DFT results

PBEsol on HSE06 bands+SOC gives Sc$_{2}$S$_{2}$Se (Immm, No. 71) (+2% [001] uniaxial strain) an isotropically averaged electron mobility μ$_{e}$ at 300 K of 75.31 cm²/(V s), an electron mobility along the stress direction at 300 K of 57.54 cm²/(V s), an average electron mobility perpendicular to the stress at 300 K of 84.20 cm²/(V s), an orientation-averaged mobility of holes at 300 K of 126.6 cm²/(V s), a 300 K mobility of holes in the loading direction of 88.72 cm²/(V s) and a μ$_{p}$ (⊥ stress, avg., 300 K) of 145.5 cm²/(V s).